Calculated properties

PBEsol (partly with r²SCAN force constants) + T-matrix and Boltzmann transport predicts that a Cr dopant on a Mg site in B1 magnesium oxide (neutral defect with 4 unpaired electrons, concentration 1 × 10²⁰ cm⁻³) (remark: the same calculation in r2SCAN missed its lab check; leaves out scattering by the defect's spin or reorientation; may not be converged in the phonon mesh; sensitive to a small gap between the defect's levels) has a κL reduction at room temperature of 19 % and an additional thermal resistivity at room temperature of 4.3 m K/kW.
r²SCAN + T-matrix and Boltzmann transport gives Cd on In's site in zinc-blende InAs [F-43m] (charge -1, no free-carrier scattering, 1e20 defects/cm³) (remark: this method missed its lab check on dopants that give free carriers; the defect's scattering is probably a little low; the host's gap nearly or wholly closes in this functional) a κL reduction at room temperature of 18 % and an additional thermal resistivity at room temperature of 9.1 m K/kW.
PBEsol (partly with r²SCAN force constants) + T-matrix and Boltzmann transport gives interstitial Al in indium gallium zinc oxide [#160] (orientationally averaged, ordered configuration, 1×10²⁰ cm⁻³ defects in the +3 charge state, without scattering by free carriers) (remark: the same calculation in r2SCAN missed its lab check on dopants that give free carriers; the defect's scattering is probably a little low; the real, disordered material conducts heat much less well; probably a little high, from the phonon mesh) a κL reduction at room temperature of 38 % and an additional thermal resistivity at room temperature of 27 m K/kW.
PBEsol (partly with r²SCAN force constants) + T-matrix and Boltzmann transport predicts that the oxygen monovacancy (V_O) in baddeleyite (zirconia) (O site with CN = 4, charge q = 0, n_def = 1×10²⁰ cm⁻³, directional average) (remark: the same calculation in r2SCAN missed its lab check; the host's anharmonic force constants fit less well than usual; a lower structure may have been missed; this charge state may not be the stable one) has a κL reduction at room temperature of 4.3 % and an additional thermal resistivity at room temperature of 4.2 m K/kW.